First-principles data

compound  case  theory  remark  classical (Franck-Condon) emission energy for radiative electron capture at charge +2 [eV]
monoclinic HfO2  substitutional Cd on the Hf site (Cd(Hf)), spin-polarized, total moment 2 μB at charge state +2 and 1 μB at charge state +1  r2SCAN  the same atoms are lower as another defect; one charge would lose its carrier to a band; depends on the cell's size; such energies were too low in their lab check  4.47